| Crystal | Symmetry | Theory | Result |
|---|---|---|---|
| PtSnF6 | C2/m | r²SCAN+rVV10 | mean atoms-in-molecules (AIM) basin volume for Pt 21.1 Å³; mean atoms-in-molecules (AIM) basin volume for Sn 9.5 Å³; mean atoms-in-molecules (AIM) basin volume for F 13.8 Å³ |
| Ca2Au3Zn | Cm | r²SCAN | mean atoms-in-molecules (AIM) basin volume for Ca 13.9 Å³; mean atoms-in-molecules (AIM) basin volume for Au 28.4 Å³; mean atoms-in-molecules (AIM) basin volume for Zn 17.3 Å³ |
| potassium bismuth sulfide (K3BiS3) | P213, no. 198 | r²SCAN+rVV10 | mean atoms-in-molecules (AIM) basin volume for K 21.2 Å³; mean atoms-in-molecules (AIM) basin volume for Bi 30.6 Å³; mean atoms-in-molecules (AIM) basin volume for S 37.1 Å³ |
| Zr4Rh3Pt intermetallic | Pm, no. 6 | r²SCAN | mean atoms-in-molecules (AIM) basin volume for Zr 13.8 Å³; mean atoms-in-molecules (AIM) basin volume for Rh 22.3 Å³; mean atoms-in-molecules (AIM) basin volume for Pt 24.5 Å³ |
| Zr4BiAs2P | P-6m2, no. 187 | r²SCAN | mean atoms-in-molecules (AIM) basin volume for Zr 14.9 Å³; mean atoms-in-molecules (AIM) basin volume for Bi 33.3 Å³; mean atoms-in-molecules (AIM) basin volume for As 25.9 Å³; mean atoms-in-molecules (AIM) basin volume for P 26.0 Å³ |
| Mg16MnAl12 intermetallic | R3m, no. 160 | r²SCAN | mean atoms-in-molecules (AIM) basin volume for Mg 8.1 Å³; mean atoms-in-molecules (AIM) basin volume for Mn 22.4 Å³; mean atoms-in-molecules (AIM) basin volume for Al 34.4 Å³ |
| HgGaSbTe | R3m, no. 160 | r²SCAN+rVV10 | mean atoms-in-molecules (AIM) basin volume for Hg 29.7 Å³; mean atoms-in-molecules (AIM) basin volume for Ga 20.8 Å³; mean atoms-in-molecules (AIM) basin volume for Sb 36.9 Å³; mean atoms-in-molecules (AIM) basin volume for Te 37.9 Å³ |
| Pd2Pt3Al2 intermetallic | C2/m, no. 12 | r²SCAN | mean atoms-in-molecules (AIM) basin volume for Pd 17.7 Å³; mean atoms-in-molecules (AIM) basin volume for Pt 19.3 Å³; mean atoms-in-molecules (AIM) basin volume for Al 5.4 Å³ |
| barium strontium bismuth selenide (Ba2Sr2Bi2Se) | I4/mmm, no. 139 | r²SCAN+rVV10 | mean atoms-in-molecules (AIM) basin volume for Ba 35.5 Å³; mean atoms-in-molecules (AIM) basin volume for Sr 21.0 Å³; mean atoms-in-molecules (AIM) basin volume for Bi 72.4 Å³; mean atoms-in-molecules (AIM) basin volume for Se 34.7 Å³ |
| La4Y3In4 intermetallic | Immm, no. 71 | r²SCAN | mean atoms-in-molecules (AIM) basin volume for La 31.0 Å³; mean atoms-in-molecules (AIM) basin volume for Y 20.6 Å³; mean atoms-in-molecules (AIM) basin volume for In 39.7 Å³ |
| Pd7Au3Zn2 intermetallic | Fmmm, no. 69 | r²SCAN | mean atoms-in-molecules (AIM) basin volume for Pd 15.5 Å³; mean atoms-in-molecules (AIM) basin volume for Au 17.6 Å³; mean atoms-in-molecules (AIM) basin volume for Zn 11.3 Å³ |
| rubidium scandium protactinium sulfide (Rb3Sc2PaS6) | C2/m, no. 12 | r²SCAN+rVV10 | mean atoms-in-molecules (AIM) basin volume for Rb 26.2 Å³; mean atoms-in-molecules (AIM) basin volume for Sc 10.9 Å³; mean atoms-in-molecules (AIM) basin volume for Pa 20.5 Å³; mean atoms-in-molecules (AIM) basin volume for S 30.3 Å³ |
| TlPtH2Cl8 | C2/m, no. 12 | r²SCAN+rVV10 | mean atoms-in-molecules (AIM) basin volume for Tl 25.0 Å³; mean atoms-in-molecules (AIM) basin volume for Pt 14.1 Å³; mean atoms-in-molecules (AIM) basin volume for H 3.0 Å³; mean atoms-in-molecules (AIM) basin volume for Cl 28.8 Å³ |
| Pd6Au3In intermetallic | P21/m, no. 11 | r²SCAN | mean atoms-in-molecules (AIM) basin volume for Pd 15.7 Å³; mean atoms-in-molecules (AIM) basin volume for Au 17.6 Å³; mean atoms-in-molecules (AIM) basin volume for In 14.5 Å³ |
| La3Pd2Ag9 intermetallic | Immm, no. 71 | r²SCAN | mean atoms-in-molecules (AIM) basin volume for La 22.9 Å³; mean atoms-in-molecules (AIM) basin volume for Pd 19.9 Å³; mean atoms-in-molecules (AIM) basin volume for Ag 21.4 Å³ |
| KV2SbO8 | C2/m, no. 12 | r²SCAN | mean atoms-in-molecules (AIM) basin volume for K 20.6 Å³; mean atoms-in-molecules (AIM) basin volume for V 7.7 Å³; mean atoms-in-molecules (AIM) basin volume for Sb 8.7 Å³; mean atoms-in-molecules (AIM) basin volume for O 17.4 Å³ |